Calculated properties

[PBEsol] Cs2HgFBr3 (space group No. 71): transverse elastic wave velocity in the polycrystal = 1.049 km s⁻¹, elastic Debye temperature θD = 108.9 K
[HSE06] Ba2SrPbPt2O6 (space group No. 8), +0.8% isotropic strain within the (010) plane: min. optical phonon freq. at Γ (imag. as negative) = 24.16 cm⁻¹
[r²SCAN+D3(BJ)] Si2Sb2TeSe5 (space group No. 1), 2 GPa: min. optical phonon freq. at Γ (imag. as negative) = 42.69 cm⁻¹
[MACE-MPA-0+D3(BJ) (machine-learned potential)] CsScS2 (space group No. 194), uniaxial strain ∥ [1-100]: -1.5% (remark: without LO-TO splitting): top zone-centre optical mode = 381 cm⁻¹